Calculated properties

Crystal & Space group & Case & Method & Remark & Surface energy σ [J/m²] \\
\hline
Ga3NbTi4 (100) surface & I4/mmm & 6.5 Å thick film & hybrid DFT (HSE06) & doubtful: it includes the strain energy of another functional's geometry & 2.02 \\
TiZn6 (0001) surface & R-3m & 20.7 Å thick film & DFT (r2SCAN) & - & 1.18 \\
AgAlSe4Zn2 (100) surface & I-42m & 14.4 Å thick film & vdW-DF-cx & doubtful: it includes the strain energy of another functional's geometry & 0.82 \\
Y2CuAs2 & P63/mmc & (11-20) surface, 8.1 Å film & SOGGA & doubtful: it includes the strain energy of another functional's geometry & 1.53 \\
Au2Ag12In5 & C2/m & (100) surface, 13.1 Å film & hybrid DFT (HSE06) & doubtful: it includes the strain energy of another functional's geometry & 0.73 \\
AlGa2Mn3 (100) surface & Cmmm & 3.8 Å thick film & DFT (r2SCAN) & - & 1.33 \\
As6Ca3Hf2Y (010) surface & C2/m & 5.9 Å thick film & MS0 & doubtful: it includes the strain energy of another functional's geometry & 1.20 \\
TaW4 (100) surface & I4/m & 10.7 Å thick film & PET-OMat-S (machine-learned potential) & - & 3.45 \\
VCr8 & I4/mmm & (110) surface, 12.0 Å film & DFT-LDA & doubtful: it includes the strain energy of another functional's geometry & 3.81 \\
Mo5Pt4 (110) surface & I4/mmm & 11.8 Å thick film & DFT (PBEsol) & - & 2.53 \\
AgHfZr4 (110) surface & P4/mmm & 8.8 Å thick film & DFT (r2SCAN) & - & 1.65 \\
NiScSn (100) surface & Pnma & 9.9 Å thick film & DFT (r2SCAN) & - & 1.60 \\